InGaAlP₃ (No. 44), (010) face, 5.9 Å film by MACE-MPA-0 (machine-learned potential) -> surface energy 0.70 J/m²
Ru5Rh2 (C2/m), (100) surface, 8.8 Å film by PBEsol -> surface energy 3.09 J/m²
Nb₄CrN₅ (No. 139), (110) face, 8.6 Å film by SevenNet-0 (machine-learned potential) (remark: not the ground state) -> surface energy 0.97 J/m²
Fe3Co2Ni (Cmmm), (010) surface, 11.7 Å film by MEAM (force field) -> surface energy 2.27 J/m²
CoNbO₄ (No. 12), (100) face, 11.5 Å film by PBEsol -> surface energy 1.58 J/m²
Ag2NiSn (P4/nmm), (100) surface, 6.3 Å film by PBE (remark: doubtful: it includes the strain energy of another functional's geometry) -> surface energy 0.82 J/m²
breithauptite (nickel antimonide) (No. 194), (11-20) face, 7.8 Å film by PBE -> surface energy 1.02 J/m²
SiPb (No. 186), (11-20) face, 6.6 Å film by PBE+D3(BJ) (remark: doubtful: it includes the strain energy of another functional's geometry) -> surface energy 0.74 J/m²
aluminum monoxycarbide (Al₂CO) (No. 187), (11-20) face, 5.1 Å film by PBE (remark: doubtful: it includes the strain energy of another functional's geometry) -> surface energy 1.23 J/m²
LaCuGe (No. 194), (11-20) face, 8.6 Å film by PBEsol -> surface energy 1.40 J/m²
Cu3Au-type ScPt₃, (111) face, 4.6 Å film by CHGNet 0.3.0 (machine-learned potential) -> surface energy 0.99 J/m²
CuSi₂P₃ (No. 156), (11-20) face, 5.6 Å film by PBE -> surface energy 0.46 J/m²
CaBGeP (No. 129), (100) face, 10.0 Å film by MS2 (remark: doubtful: it includes the strain energy of another functional's geometry) -> surface energy 0.70 J/m²
ordered In₀.₅Sc₀.₅N (No. 156), (11-20) face, 7.1 Å film by AM05 (remark: doubtful: it includes the strain energy of another functional's geometry) -> surface energy 1.50 J/m²
zinc-blende gallium nitride (No. 216), (110) face, 11.3 Å film by r2SCAN -> surface energy 2.02 J/m²
silicon carbide (SiC) (No. 156), (11-20) face, 9.3 Å film by non-SCC DFTB (tight binding) -> surface energy 2.39 J/m² [lab value: SiC (phase not stated): mean surface energy 2.8 J/m² (ceramic)]
ordered In₀.₅Ga₀.₅Sb (No. 156), (11-20) face, 9.1 Å film by SCAN (remark: doubtful: it includes the strain energy of another functional's geometry) -> surface energy 0.40 J/m²
TiReFeCo (P4mm), (110) surface, 8.3 Å film by PET-OMat-S (machine-learned potential) -> surface energy 2.27 J/m²
gamma-TiCu (No. 129), (001) face, 5.9 Å film by LDA (remark: doubtful: it includes the strain energy of another functional's geometry) -> surface energy 3.03 J/m²
FeB-type titanium monosilicide, (100) face, 9.8 Å film by rVV10 (remark: doubtful: it includes the strain energy of another functional's geometry) -> surface energy 2.47 J/m²
beta-NiMn, (110) face, 12.2 Å film by SevenNet-0 (machine-learned potential) -> surface energy 1.46 J/m²
WC-type tantalum nitride, (11-20) face, 13.2 Å film by r2SCAN+rVV10 (remark: doubtful: it includes the strain energy of another functional's geometry) -> surface energy 3.81 J/m²
CrTaC2 (R-3m), (10-10) surface, 5.3 Å film by PBE (remark: doubtful: it includes the strain energy of another functional's geometry) -> surface energy 2.78 J/m²
Ta2NbGe3Si3 (C2), (001) surface, 20.1 Å film by LDA (remark: doubtful: it includes the strain energy of another functional's geometry) -> surface energy 2.46 J/m²
D019 MoCo₃ (No. 194), (0001) face, 4.1 Å film by EAM (force field) -> surface energy 1.76 J/m²
karrooite (MgTi2O5) (Cmcm), (001) surface, 5.1 Å film by PBEsol (remark: doubtful: it includes the strain energy of another functional's geometry) -> surface energy 1.36 J/m²
Ag2GeS3 (Cmc21), (010) surface, 10.4 Å film by PET-MAD-S 1.6 (machine-learned potential) -> surface energy 0.27 J/m²
ScTiN₂ (No. 59), (010) face, 8.8 Å film by PBE -> surface energy 1.11 J/m²
CsCl-type YCu, (110) face, 12.1 Å film by r2SCAN (remark: doubtful: it includes the strain energy of another functional's geometry) -> surface energy 1.16 J/m²
ordered LiGa₀.₅Al₀.₅O₂ (No. 12), (010) face, 7.1 Å film by revPBE+D3(BJ) -> surface energy 2.47 J/m²
B1 hafnium nitride, (001) face, 6.8 Å film by r2SCAN (remark: doubtful: it includes the strain energy of another functional's geometry) -> surface energy 1.70 J/m²
Cu₄Al₃ (No. 12), (100) face, 8.4 Å film by PW91 (remark: doubtful: it includes the strain energy of another functional's geometry) -> surface energy 1.49 J/m²